At the r2SCAN+rVV10 level, the band of the O-H stretch of OH bonded to Hf and Si (one mode per cell) at the reacting site before the step O-Hf(OMe)3* + H2S → O-Hf(OMe)2(SH)* + MeOH (earlier: Hf(OMe)4 monomer binds at O-H and loses OMe as MeOH) on α-cristobalite SiO2(101) with 4.9 single silanols per nm² (1.6 nm² cell) (remark: not checked against measurements) shows a surface-normal component of the infrared intensity per cell of 15 km/mol.